DFT results

RuSr3O6 (#14) / DFT (r2SCAN) / degree of elongation of the equilibrium particle shape 1.01 / degree of flatness of the equilibrium particle shape 1.03 / largest {hkl} Wulff area fraction 21 % / average surface energy γ_avg of the Wulff particle 0.87 J/m² / formation energy at a particle size of 5 nm -2.231 eV/atom / equilibrium morphology sphericity 0.95
Cd6GeTe8 (#111) / r2SCAN+rVV10 / E_form -0.41 eV/atom
AgHg2BS4 (Pmn21) / hybrid DFT (HSE06) / computed minimum vertical gap between the valence and conduction bands 1.64 eV
W4BaN6 (#25) / DFT (r2SCAN) / bulk modulus 221 GPa
SnNi2 (#194) / DFT (PBEsol) / volume per atom 13.4 A^3/atom
Hf4Zr2N5 (C2/m) / DFT (PBEsol) / volumetric mass density 11.61 g/cm³ / energy above the convex hull of competing phases 13 meV per atom / DOS at the Fermi level 0.40 per eV per atom
ReMoON3H2 (#6) / the RPA on parting layers (on PBEsol's orbitals, with r2SCAN+rVV10's spacing and relaxation) / E_exf (RPA) 94.1 meV/Å^2
RbKSi4O9 (R3) / hybrid DFT (HSE06) / computed VBM–CBM gap 5.69 eV